Calculated properties

| Formula | Symmetry | Functional | Formation energy [eV/atom] |
|---|---|---|---|
| Sn₂Ge₂SeTe₃ | Cm, monoclinic | PET-OMat-S (machine-learned potential) | -0.2 |